Simulation summary

AgMnCl3 in C2/m was studied in r2SCAN+U+rVV10, where its volume per atom equals 22.4 Å^3/atom.
demicheleite-(Cl) (BiSCl) in No. 62 was studied in r2SCAN+D4, where its calculated density equals 5.87 g cm⁻³ and its energy above the lowest-energy combination of other phases equals -36 meV per atom. Experiment gives it a density of 6.04 g/cm³ (298 K, X-ray).
tetragonal Lu2Co9Pt7 in No. 123 was studied in PBEsol (remark: the magnetic order is undecided), where its maximum local magnetic moment equals 1.89 μ_B, its μ_0M_s equals 0.78 T, its absolute DOS spin polarization at E_F equals 51 % and its energy gain of the FM state over the most stable alternative spin configuration equals 0.0 meV per magnetic atom.
monoclinic P3N5H4Br6 in No. 8 was studied in r2SCAN+D4, where its magnetization M equals 0.00 μB/atom.